DFT results

Formula	Space group	Method	Density of states within about 0.2 eV of the Fermi level [states/eV per atom]	Spin polarisation near the Fermi level [%]	Largest spin moment on one atom [μB]
FeCo2PdN	P4/mmm	TM	0.642	-64.17	2.774